Calculated properties

transition-state theory on r2SCAN+rVV10 predicts that the reaction N-H* + Ti(NMe2)4 → N-Ti(NMe2)3* + HNMe2 (Ti(NMe2)4 = tetrakis(dimethylamido)titanium) at a full inhibitor layer of acetic acid (bound by AcOH + NH2* → C2H3O2* + NH3; 4.3 per nm²) on a-Si3N4 slab terminated by NH2 (4.3 nm⁻²) and NH (4.3 nm⁻²) (1.16 nm² cell, gas at 10 Pa) (remark: not checked against measurements; its edge-sharing tetrahedra may be unusually reactive; one patch of a glass that a learned potential made; the slab has a lower form; with estimated vibrations) has an Arrhenius activation energy referenced to the adsorbed state at 250 °C of 1.39 eV, a base-10 logarithm of the Arrhenius A factor for reaction from the adsorbed precursor state in s⁻¹ at 250 °C of 10.2, a log10 k_fwd (k_fwd in s⁻¹, adsorbed reactant) at 250 °C of -3.2, a log10(k_−1/s⁻¹) for the reverse step at 250 °C of 12.2 and a log10 of the reactive sticking coefficient at 250 °C of -14.7.
transition-state theory on rev-vdW-DF2//r2SCAN+rVV10 predicts that the reaction SiMe2(tBu)(NMe2) → C8H20NSi* + H* (by C-H scission; SiMe2(tBu)(NMe2) = (tert-butyl)(dimethylamino)dimethylsilane) on bare Ru(0001) (1.01 nm² cell, gas at 10 Pa) (remark: this method missed its lab check on sticking probabilities) has an Arrhenius activation energy referenced to the adsorbed state at 250 °C of 0.25 eV, a log10 k_fwd (k_fwd in s⁻¹, adsorbed reactant) at 250 °C of 10.1, a log10(k_−1/s⁻¹) for the reverse step at 250 °C of 2.2 and a log10 of the reactive sticking coefficient at 250 °C of -0.7.
transition-state theory on ωB97M-V//r2SCAN+rVV10 predicts that the reaction O-H* + Zr(NMe2)4 → O-Zr(NMe2)3* + HNMe2 (Zr(NMe2)4 = tetrakis(dimethylamido)zirconium) at a full inhibitor layer of bis(dimethylamino)dimethylsilane (bound by SiMe2(NMe2)2 + H* → SiC4H12N* + C2H7N; 2.1 per nm²) on non-crystalline SiO2 with 4.1 surface OH groups per square nanometer (1.45 nm² cell, gas at 10 Pa) (remark: not checked against measurements; one patch of a glass that a learned potential made; the slab has a lower form; with estimated vibrations) has an Arrhenius activation energy referenced to the adsorbed state at 250 °C of 0.41 eV, a log10 k_fwd (k_fwd in s⁻¹, adsorbed reactant) at 250 °C of 6.0, a log10(k_−1/s⁻¹) for the reverse step at 250 °C of 1.7, a base-10 logarithm of the product desorption rate constant in s⁻¹ at 250 °C of 12.8 and a log10 of the reactive sticking coefficient at 250 °C of -6.2.
transition-state theory on r2SCAN+rVV10 predicts that the reaction MoO2Cl2 → MoO2Cl2* (between the inhibitors) at a full inhibitor layer of pivalic acid (bound by tBuCOOH → C5H9O2* + ½ H2; 3.9 per nm²), less one molecule per cell, on TiN(100) (clean surface) (1.78 nm² cell, gas at 10 Pa) (remark: not checked against measurements; from a constrained structure, not a true saddle; the adsorbed precursor is ionized, so this holds only at about one per cell; the top may be a constrained point on the way into the layer; with estimated vibrations) has an Arrhenius activation energy referenced to the adsorbed state at 400 °C of 0.19 eV, a base-10 logarithm of the Arrhenius A factor for reaction from the adsorbed precursor state in s⁻¹ at 400 °C of 10.9 and a log10 k_fwd (k_fwd in s⁻¹, adsorbed reactant) at 400 °C of 9.5.
transition-state theory on rev-vdW-DF2//r2SCAN+rVV10 gives the reaction HfCp(NMe2)3 → C11H22HfN3* + H* (by C-H scission; HfCp(NMe2)3 = (cyclopentadienyl)tris(dimethylamido)hafnium) at a full inhibitor layer of bis(dimethylamino)dimethylsilane (bound by SiMe2(NMe2)2 → SiC4H12N* + C2H6N*; 1.3 per nm²) on bare W(110) surface (1.48 nm² cell, gas at 10 Pa) (remark: not checked against measurements; the inhibitors move aside, over an unknown barrier; with estimated vibrations) an Arrhenius activation energy referenced to the adsorbed state at 250 °C of 1.34 eV, a log10 k_fwd (k_fwd in s⁻¹, adsorbed reactant) at 250 °C of -4.7, a log10(k_−1/s⁻¹) for the reverse step at 250 °C of 4.5 and a log10 of the reactive sticking coefficient at 250 °C of -19.0.
transition-state theory on optB88-vdW//r2SCAN+rVV10 gives the reaction Ru(tmm)(CO)3 → C7H5O3Ru* + H* (by C-H scission; Ru(tmm)(CO)3 = tricarbonyl(trimethylenemethane)ruthenium) at a full inhibitor layer of pyridine (bound by pyridine → C5H4N* + ½ H2; 4.6 per nm²) on bare Mo(110) surface (1.54 nm² cell, gas at 10 Pa) (remark: not checked against measurements; with estimated vibrations) an Arrhenius activation energy referenced to the adsorbed state at 250 °C of 2.40 eV, a log10 k_fwd (k_fwd in s⁻¹, adsorbed reactant) at 250 °C of -12.5, a log10(k_−1/s⁻¹) for the reverse step at 250 °C of 2.0 and a log10 of the reactive sticking coefficient at 250 °C of -25.2.
transition-state theory on ωB97M-V//r2SCAN+rVV10 predicts that the reaction Cl* + PH3 → PH2* + HCl on dimerized Si(100)-(2×1) surface saturated with one Cl atom per dimer atom (1.18 nm² cell, gas at 10 Pa) (remark: r2SCAN+rVV10 missed its lab check on sticking probabilities) has an Arrhenius activation energy referenced to the adsorbed state at 250 °C of 1.05 eV, a log10 k_fwd (k_fwd in s⁻¹, adsorbed reactant) at 250 °C of -0.1, a log10(k_−1/s⁻¹) for the reverse step at 250 °C of 10.5 and a log10 of the reactive sticking coefficient at 250 °C of -12.9.
transition-state theory on rev-vdW-DF2//r2SCAN+rVV10 predicts that the reaction O-[C2H6ClSi]* + MoO2Cl2 → O-MoO2Cl* + [C2H6ClSi]Cl at a full inhibitor layer of dichlorodimethylsilane (bound by SiMe2Cl2 + H* → SiC2H6Cl* + HCl; 3.6 per nm²) on non-crystalline Al2O3 with 7.2 surface OH groups per square nanometer (1.11 nm² cell, gas at 10 Pa) (remark: not checked against measurements; one patch of a glass that a learned potential made; the slab has a lower form; with estimated vibrations) has an Arrhenius activation energy referenced to the adsorbed state at 400 °C of 2.16 eV, a log10 k_fwd (k_fwd in s⁻¹, adsorbed reactant) at 400 °C of -3.8, a log10(k_−1/s⁻¹) for the reverse step at 400 °C of 8.8 and a log10 of the reactive sticking coefficient at 400 °C of -18.6.
transition-state theory on rev-vdW-DF2//r2SCAN+rVV10 gives the reaction [C4H10O3P]H* + HfCl4 → [C4H10O3P]HfCl3* + HCl at a full inhibitor layer of butylphosphonic acid (bound by BuPO3H2 + OH* → PC4H10O3* + H2O; 3.3 per nm²) on non-crystalline HfO2 with 6.7 surface OH groups per square nanometer (1.19 nm² cell, gas at 10 Pa) (remark: not checked against measurements; an unconfirmed saddle; one patch of a glass that a learned potential made; with estimated vibrations) an Arrhenius activation energy referenced to the adsorbed state at 250 °C of 0.47 eV, a log10 k_fwd (k_fwd in s⁻¹, adsorbed reactant) at 250 °C of 8.6, a log10(k_−1/s⁻¹) for the reverse step at 250 °C of 11.9 and a log10 of the reactive sticking coefficient at 250 °C of -0.5.